Calculated properties

MoSi2-type Au2Al (space group I4/mmm) was studied in PBEsol, where its near-Fermi-level density of states (DOS, window half-width ≈ 0.4 eV) equals 0.238 states/eV per atom, its modulus of rigidity (Hill average) equals 31.13 GPa, its VRH-averaged elastic modulus E equals 87.50 GPa, its second-order elastic constant C11 equals 165.6 GPa, its second-order elastic constant C12 equals 140.9 GPa and its second-order elastic constant C13 equals 143.0 GPa.
Within LDA, UCo4Sn (space group F-43m) is found to have a near-Fermi-level density of states (DOS, window half-width ≈ 0.4 eV) of 1.395 states/eV per atom.
Within PBEsol, Ag8InSbBi2 (space group P-4m2, no. 115) (superlattice with 2/2 periodicity) is found to have a near-Fermi-level density of states (DOS, window half-width ≈ 0.4 eV) of 0.317 states/eV per atom.
Within WC, ordered Mo0.5W0.5PtPd (space group Pmm2, no. 25) (superlattice with 1/1 periodicity) is found to have a near-Fermi-level density of states (DOS, window half-width ≈ 0.4 eV) of 0.589 states/eV per atom.